## Sc3Sb3SeS2Te6, freestanding sheet
RPBE results
remark: doubtful: it includes the strain energy of another functional's geometry
ΔE_mix vs. isostructural 2D ScSbSeTe2 and 2D ScSbSTe2: 0.451 meV/atom